Calculated properties

MoF<sub>6</sub> adsorbed on Mo(110)-(2×1)-O with 0.5 ML O in threefold hollows, molecularly adsorbed at 0.89 per nm²; vdW-DF2 (remark: partly dissociated, with a bond stretched by over 18%; at best metastable, as a reacted form is lower in r2SCAN+rVV10; a bond of the surface opens); shortest F_ads–Mo_surf bond distance 2.25 Å